First-principles data

compound & symmetry & functional & formation energy [eV per atom] \\
\hline
Sr-Ta-Pt compound SrTa2Pt2 & I4/mmm, #139 & PBEsol & -0.3 \\